DFT results

## FeCoPt [Imm2, orthorhombic], (100) facet, 5.3 Å thin film
EAM (force field) results
surface energy: 2.7 J/m2

## Si$_3$C [Imm2, orthorhombic], (110) facet, 9.7 Å thin film
PET-OMat-S (machine-learned potential) results
surface energy: 1.4 J/m2

## Se (elemental selenium) [Pbam, orthorhombic], (110) facet, 10.9 Å thin film
DFT-PBEsol results
remark: doubtful: differences from other cells or methods may come from unequal k-meshes, smearings or other settings
surface energy: 0.1 J/m2
measured: Se (P3121): mean surface energy 0.291 J/m² (sessile drop)

## TiN (titanium(III) nitride), (001) facet, 6.3 Å thin film
DFT (LDA) results
surface energy: 1.7 J/m2